Mo(CO)6 adsorbed on a full inhibitor layer of butanoic acid (bound by nPrCOOH + OH* → C4H7O2* + H2O; 3.4 per nm²) on amorphous SiO2 with 4.1 OH/nm² (at a gas pressure of 10 Pa, in a 1.45 nm² simulation cell) was studied in transition-state theory on r2SCAN+rVV10 (remark: not checked against measurements; one patch of a glass that a learned potential made; the slab has a lower form; with estimated vibrations), where its log₁₀ of the equilibrium fractional surface coverage of the undissociated molecule at 250 °C, reactions excluded equals -8.1.

Within transition-state theory on r2SCAN+rVV10, tetrakis(dimethylamido)hafnium adsorbed on a full inhibitor layer of pyridine (bound by pyridine → pyridine*; 2.5 per nm²) on clean Ru(0001) (at a gas pressure of 10 Pa, in a 1.57 nm² simulation cell) (remark: not checked against measurements; with estimated vibrations) is found to have a log₁₀ of the equilibrium fractional surface coverage of the undissociated molecule at 250 °C, reactions excluded of -6.9.

Within transition-state theory on optB88-vdW//r2SCAN+rVV10, trichloro(cyclopentadienyl)hafnium adsorbed on a full inhibitor layer of butanethiol (bound by BuSH → C4H9* + S* + ½ H2; 2.7 per nm²), less one molecule per cell, on clean W(110) (at a gas pressure of 10 Pa, in a 1.48 nm² simulation cell) (remark: not checked against measurements; with estimated vibrations) is found to have a log₁₀ of the equilibrium fractional surface coverage of the undissociated molecule at 250 °C, reactions excluded of -0.1.

B2H6 adsorbed on amorphous Al2O3 with 7.2 OH/nm² (at a gas pressure of 10 Pa, in a 1.11 nm² simulation cell) was studied in transition-state theory on optB88-vdW//r2SCAN+rVV10 (remark: not checked against measurements; includes a surface proton's move; one patch of a glass that a learned potential made; the slab has a lower form), where its log₁₀ of the equilibrium fractional surface coverage of the undissociated molecule at 250 °C, reactions excluded equals -6.1.